First-principles data

Task: estimate the DFT (r2SCAN) result for an O atom (bonded to 2 Ga and 2 Zn; 3.31 Å from the defect) at interstitial H (charge +1; as a hydroxyl; nearest metals Zn at 2.3 Å, Ga at 2.6 Å, Ga at 2.6 Å, Zn at 2.6 Å and Zn at 2.7 Å) in amorphous GaZnO_x (Ga/Zn = 1/1) (remark: such values missed their lab check; a learned potential made the glass).
Answer: quadrupole coupling C_Q of ¹⁷O -1.92 MHz and field-gradient asymmetry η 0.88

Q: What does PBEsol on r²SCAN geometries give for Hf migration by the vacancy mechanism in NbAl3 [I4/mmm] (on Al's site, paired with a vacancy of Al) (remark: not checked against measurements)?
A: The solute-vacancy binding energy (positive if they attract) is 0.18 eV.